the aqueous conversion of [Zn(C2H4NO2)(H2O)4]⁺ (octahedral, singlet, ligand bound by 1 amine N and 1 carboxyl O) to [Zn(C2H4NO2)(H2O)2]⁺ (tetrahedral, singlet, ligand bound by 1 amine N and 1 carboxyl O) (balanced by liquid water; ligand, in any protonation state: glycinate) was studied in LC-ωPBE-D3(BJ)/SMD//B3LYP-D4 with no outer waters (remark: not checked against measurements), where its standard-state Gibbs free energy change (25 °C) equals 7.4 kJ/mol. the gas-phase dissociative electron attachment e⁻ + PHMe2 → PMe2 + H⁻ was studied in CCSD(T)//ωB97X-D3(BJ) (remark: not checked against measurements), where its thermochemical threshold at 0 K equals 2.66 eV. Within DFT (r2SCAN), Ir incorporated on the Ga sublattice in IGZO (#10) (cation-ordered structure, total magnetic moment 1 μB for q = +3 and 0 μB for q = +2) (remark: one charge would lose its carrier to a band; from an extrapolated curve; such barriers missed their lab check, and real ones can be far lower) is found to have a Marcus electron-capture barrier, q = +3 of 1.16 eV and a Marcus activation energy for hole capture by the defect in charge state +2 of 0.46 eV. Within DFT (r2SCAN), Sr-Zr co-doped wurtzite GaN with 25% Sr and 25% Zr on the cation sites (zero external stress, random alloy modelled by one Ga₂₄Sr₁₂Zr₁₂N₄₈ SQS, no domain walls) (remark: not checked against measurements) is found to have a piezoelectric tensor component e33 of 1.63 C/m2, a piezoelectric tensor component e31 of -0.26 C/m2, a piezoelectric tensor component e15 of -0.28 C/m2 and an e31,f piezoelectric coefficient of a substrate-clamped film of -1.27 C/m2. Within DFT (PBEsol), platinum cluster (n = 6) on a bare monoclinic-phase HfO₂(1̄11) substrate (minimum-energy configuration found, non-reacted with the surface) (remark: the same calculation in r2SCAN+rVV10 missed its lab check; rests on an intact structure that is metastable against reacting with the surface) is found to have a per-atom dissociation energy of the supported cluster into isolated adatoms of 1.35 eV, a dissociation energy for loss of one atom as an isolated adatom of 1.42 eV, an energy per metal atom referenced to the bulk phase of the metal of 1.67 eV, a reaction energy for dissociation into adsorbed fragments of 4 and 2 atoms of 1.72 eV and a reaction energy for dissociation into adsorbed fragments of 3 and 3 atoms of 1.50 eV. scission of chemisorbed CH₃ into adsorbed CH₂ and adsorbed H on CsCl-type RuSi(110) with Ru/Si termination was studied in r²SCAN+rVV10//rev-vdW-DF2 (remark: the same calculation in rev-vdW-DF2 missed its lab check), where its energy barrier for the surface reaction from the adsorbed initial state equals 0.63 eV. An O atom (bonded to 2 In and 2 Ga; 3.69 Å from the defect) at an O vacancy (charge +2; the missing O was bonded to 3 In and 1 Zn; nearest metals Zn at 2.1 Å, In at 2.4 Å, In at 2.7 Å, In at 2.8 Å and Ga at 3.2 Å) in amorphous indium gallium zinc oxide with an atomic ratio of In:Ga:Zn = 4:1:1 was studied in DFT (r2SCAN) (remark: such values missed their lab check; a learned potential made the glass; includes a lasting rearrangement of the glass), where its ¹⁷O C_Q equals 3.44 MHz and its asymmetry parameter of the nuclear quadrupole interaction equals 0.32. Within DFT (r2SCAN), polar orthorhombic (Pca21) HfO2 with Sr on 3.12% of the cation sites and compensating vacancies on 1.56% of the O sites ((001) film at +1% biaxial strain, one quasi-random Hf31SrO63 cell, single domain, axis 1 the long one and 3 along the polarization as counted from fluorite) (remark: not checked against measurements) is found to have a C11 of 303 GPa, a C22 of 377 GPa, a C33 of 371 GPa, a C23 of 115 GPa, a C13 of 85 GPa and a C12 of 104 GPa.